Computed values

With DFT (LDA), we obtain for TiAs in P-6m2 a density of states N(E) averaged over approximately EF ± 0.2 eV of 1.006 states/eV per atom, a ⟨vF⟩ of 2.190 10⁵ m/s, a spin polarization near the Fermi level of -8.23 % and a maximum atom-resolved spin moment of 0.423 μB.
With WC, we obtain for TaAl3 in Pm-3m a density of states N(E) averaged over approximately EF ± 0.2 eV of 0.547 states/eV per atom and a ⟨vF⟩ of 5.695 10⁵ m/s.
With DFT-PBEsol, we obtain for ZrCo3Si2 in P6/mmm a density of states N(E) averaged over approximately EF ± 0.2 eV of 0.613 states/eV per atom, a Hill-averaged shear modulus GH of 139.1 GPa, an aggregate Young's modulus Y (VRH) of 344.5 GPa, an elastic modulus C11 of 397.9 GPa, an elastic modulus C12 of 95.79 GPa and an elastic modulus C13 of 137.3 GPa.
Calculations on MoRu7 in P-6m2 with DFT (LDA) yield a density of states N(E) averaged over approximately EF ± 0.2 eV of 0.878 states/eV per atom.
With BLYP, we obtain for Ti2Zn2C in R-3m a density of states N(E) averaged over approximately EF ± 0.2 eV of 0.420 states/eV per atom.
Calculations on FeCuZn6 in P4/mmm with DFT (LDA) (remark: not the ground state) yield a density of states N(E) averaged over approximately EF ± 0.2 eV of 0.478 states/eV per atom, a spin polarization near the Fermi level of -38.21 % and a maximum atom-resolved spin moment of 1.787 μB.
With r2SCAN-L, we obtain for Nb2CrCu in Fm-3m a density of states N(E) averaged over approximately EF ± 0.2 eV of 0.849 states/eV per atom.
Calculations on ordered Zr0.25Hf0.75N in I4/mmm (lattice fixed to that of ZrTi3N4) with HSEsol yield a density of states N(E) averaged over approximately EF ± 0.2 eV of 0.228 states/eV per atom.
Calculations on ScGeSe3 in Cmc21 with DFT-HSE06 yield a density of states N(E) averaged over approximately EF ± 0.2 eV of 0.186 states/eV per atom.
With v2-sregTM, we obtain for InB4P4Sb in Imm2 a density of states N(E) averaged over approximately EF ± 0.2 eV of 0.074 states/eV per atom.
With SCAN, we obtain for Ir7Cd in Fm-3m (remark: doubtful) a density of states N(E) averaged over approximately EF ± 0.2 eV of 0.731 states/eV per atom.
Calculations on Sr2ZrAlO6 in Fm-3m with DFT-PBEsol yield a density of states N(E) averaged over approximately EF ± 0.2 eV of 0.460 states/eV per atom, a Hill-averaged shear modulus GH of 87.18 GPa, an aggregate Young's modulus Y (VRH) of 221.7 GPa, an elastic modulus C11 of 298.4 GPa, an elastic modulus C12 of 93.43 GPa and an elastic modulus C44 of 78.24 GPa.
Calculations on YNi2Ga2C in P4/mmm with WC yield a density of states N(E) averaged over approximately EF ± 0.2 eV of 0.440 states/eV per atom.
Calculations on ordered LaP0.25As0.25Sb0.5 in P2/m (uniaxially strained by -0.5% along [001]) with HISS+SOC yield a density of states N(E) averaged over approximately EF ± 0.2 eV of 0.049 states/eV per atom, a strain energy per atom of 0.218 meV per atom and an axial stress under uniaxial loading (tensile positive) of -0.448 GPa.
Calculations on MgScPtAu in F-43m with M06-SX yield a density of states N(E) averaged over approximately EF ± 0.2 eV of 0.377 states/eV per atom and a ⟨vF⟩ of 9.956 10⁵ m/s.
With optB86b-vdW, we obtain for Ni2Ga2Al in P-3m1 a density of states N(E) averaged over approximately EF ± 0.2 eV of 0.273 states/eV per atom.
With PBEsol+D3, we obtain for CsAuAlF6 in C2 a density of states N(E) averaged over approximately EF ± 0.2 eV of 0.607 states/eV per atom.
With r2SCAN+rVV10, we obtain for YSc2GaN in P4/mmm a density of states N(E) averaged over approximately EF ± 0.2 eV of 0.435 states/eV per atom.
With DFT-PBEsol, we obtain for NbWVC3 in Cm a density of states N(E) averaged over approximately EF ± 0.2 eV of 0.662 states/eV per atom, a Hill-averaged shear modulus GH of 170.3 GPa, an aggregate Young's modulus Y (VRH) of 433.5 GPa, a Drude plasma energy ħω_p averaged over directions of 3.807 eV, a bulk resistivity × MFP, directional mean of 10.55 10⁻¹⁶ Ω m² and a Poisson's ratio (Voigt–Reuss–Hill average) of 0.272.
With DFT-PBEsol, we obtain for BaCuSn3 in I4mm (under biaxial strain of -1% in the (100) plane) a density of states N(E) averaged over approximately EF ± 0.2 eV of 0.271 states/eV per atom, a strain energy per atom of 1.456 meV per atom and a ⟨σ∥⟩ (tension positive) of -0.777 GPa.
Calculations on D022 NbPd3 in I4/mmm with revTPSS yield a density of states N(E) averaged over approximately EF ± 0.2 eV of 0.467 states/eV per atom and a ⟨vF⟩ of 4.553 10⁵ m/s.
Calculations on Ti2AlC in R3m with vdW-DF3-opt2 yield a density of states N(E) averaged over approximately EF ± 0.2 eV of 0.360 states/eV per atom and a ⟨vF⟩ of 3.985 10⁵ m/s.
Calculations on SnPbGe3Si3 in Pm (under biaxial strain of +1% in the (001) plane) with r2SCAN+SOC yield a density of states N(E) averaged over approximately EF ± 0.2 eV of 0.038 states/eV per atom.
Calculations on Ta2Ge in I4/mmm with DFT-HSE06 yield a density of states N(E) averaged over approximately EF ± 0.2 eV of 0.297 states/eV per atom and a ⟨vF⟩ of 7.543 10⁵ m/s.
With DFT-r2SCAN, we obtain for 1T-PtTe2 (uniaxially strained by +1% along [11-20]) a density of states N(E) averaged over approximately EF ± 0.2 eV of 0.381 states/eV per atom, a ⟨vF⟩ of 5.106 10⁵ m/s, a strain energy per atom of 0.891 meV per atom and an axial stress under uniaxial loading (tensile positive) of 1.075 GPa.
With DFT-r2SCAN, we obtain for ZrPtNi4 in F-43m (at 7.5 GPa) a density of states N(E) averaged over approximately EF ± 0.2 eV of 0.906 states/eV per atom.
With DFT-r2SCAN, we obtain for ScAgCuIn in F-43m (+2% biaxial strain in the (001) plane) a density of states N(E) averaged over approximately EF ± 0.2 eV of 0.361 states/eV per atom, a ⟨vF⟩ of 6.174 10⁵ m/s, a strain energy per atom of 3.966 meV per atom and a ⟨σ∥⟩ (tension positive) of 1.640 GPa.
Calculations on Ca3CoO6 in C2/m with optB86b-vdW yield a density of states N(E) averaged over approximately EF ± 0.2 eV of 0.703 states/eV per atom, a spin polarization near the Fermi level of -99.04 % and a maximum atom-resolved spin moment of 1.397 μB.
Calculations on Zr3S4Te2 in P-3m1 (at 1.5 GPa) with r2SCAN+rVV10 yield a density of states N(E) averaged over approximately EF ± 0.2 eV of 0.216 states/eV per atom.
Calculations on MgCoO2 in P4/mmm with DFT (LDA) (remark: not the ground state) yield a density of states N(E) averaged over approximately EF ± 0.2 eV of 1.097 states/eV per atom, a ⟨vF⟩ of 1.658 10⁵ m/s, a spin polarization near the Fermi level of -69.28 % and a maximum atom-resolved spin moment of 1.987 μB.
With DFT-r2SCAN, we obtain for W3NbC2N2 in Pmm2 a density of states N(E) averaged over approximately EF ± 0.2 eV of 0.255 states/eV per atom.
Calculations on orthorhombic Ag3Sn with DFT-PBEsol yield a density of states N(E) averaged over approximately EF ± 0.2 eV of 0.258 states/eV per atom.